CsAc(CO3)2 [C2/c] was studied in DFT (r2SCAN), where its energy of formation equals -2.31 eV per atom. Within DFT (r2SCAN), Ba2ScAsO6 [Fm-3m] is found to have an energy of formation of -2.82 eV per atom. Within r2SCAN+rVV10, LiSr2GeN2 [P21/m] is found to have an energy of formation of -0.76 eV per atom. double perovskite strontium magnesium molybdenum oxide [P21/c] was studied in r2SCAN+U, where its energy of formation equals -2.87 eV per atom. Na2MgSnTe4 [I-42m] was studied in r2SCAN+rVV10, where its energy of formation equals -0.70 eV per atom. K3LiAu2P2 [C2/m] was studied in r2SCAN+rVV10, where its energy of formation equals -0.60 eV per atom. LiTa(BO3)2 [R-3] was studied in DFT (r2SCAN), where its energy of formation equals -2.73 eV per atom. SbSeS [P3m1] was studied in DFT (r2SCAN), where its energy of formation equals -0.14 eV per atom.